According to r2SCAN+rVV10, MoOClF (Immm) has a net magnetization of 0.00 Bohr magnetons per atom.
At the DFT (r2SCAN) level, Hf3HF11 (Ibam, No. 72) shows a net magnetization of 0.00 Bohr magnetons per atom.
At the r2SCAN+D4 level, BiI2Br (Pnma, No. 62) shows a net magnetization of 0.00 Bohr magnetons per atom.
According to r2SCAN+rVV10, BiB3S6 (P21/c) has a net magnetization of 0.00 Bohr magnetons per atom.
At the DFT (r2SCAN) level, SnHfN2 (R3m, No. 160) shows a net magnetization of 0.00 Bohr magnetons per atom.
According to DFT (r2SCAN), KNa4Au (P4/mmm) has a net magnetization of 0.00 Bohr magnetons per atom.
At the r2SCAN+rVV10 level, SnYAs2 (R-3m, No. 166) shows a net magnetization of 0.00 Bohr magnetons per atom.
At the r2SCAN+rVV10 level, BiRbTe2 (R-3m, No. 166) shows a net magnetization of 0.00 Bohr magnetons per atom.